DFT results

BiSbO4 (I41/a) / DFT-LDA / orientationally averaged effective hole mass (harmonic average): 1.617 m_0
LiCuAl₂Te₄ (I-4) / GGA-PBEsol / orientationally averaged effective hole mass (harmonic average): 0.355 m_0 / polycrystalline shear modulus in the Voigt-Reuss-Hill approximation: 18.22 GPa / polycrystalline Young's modulus (Hill): 47.82 GPa / single-crystal elastic constant C11: 58.13 GPa / single-crystal elastic constant C12: 33.16 GPa
InB₃N₄ (Cm) / AM05 (remark: doubtful) / orientationally averaged effective hole mass (harmonic average): 0.928 m_0
Cs2Na3H5 (C2/m) / r²SCAN (remark: doubtful) / orientationally averaged effective hole mass (harmonic average): 1.608 m_0